Task: estimate the rev-vdW-DF2 result for CH3CHCH2NCH3* → CH3CHCHNCH3* + H* on Al/Cu-terminated θ-CuAl2(101).
Answer: TS C···H distance (bond cleavage) 1.60 Å, transition-state imaginary-mode wavenumber with immobile slab atoms, sign dropped 794 1/cm, net Bader charge of the adsorbate at the transition state -1.33 e and ZPE difference between transition state and initial state -0.19 eV

Q: What does r2SCAN+rVV10 give for PH3 adsorbed on α-cristobalite SiO2(101) with 4.9 Cl per nm² (coverage 0.61 per nm², intact)?
A: The minimum non-bonding separation of adsorbate P from surface Cl is 3.50 Å and the largest Δd(P-H) on adsorption is -0.001 Å.

Q: What does r2SCAN with semicore states give for an O atom (bonded to 1 In and 2 Ga at 1.83 to 2.18 Å) (the higher in coupling of 2 such) in amorphous oxide of In and Ga in the atomic ratio 1:5 (defect-free, quenched sample 6) (remark: such values missed their lab check; a learned potential made the glass)?
A: The electric quadrupole coupling constant C_Q of the O-17 nucleus is 5.48 MHz.

Q: What does rev-vdW-DF2 give for the band of the symmetric C-H stretch of CH3 bonded to Si (2 modes per cell) at the reacting site after the step SiMe3(NMe2) → SiMe3* + NMe2* on bare MgO(100) (1.4 nm² cell) (remark: the product may have lower forms)?
A: The average interatomic distance in the bonds that stretch is 1.103 Å.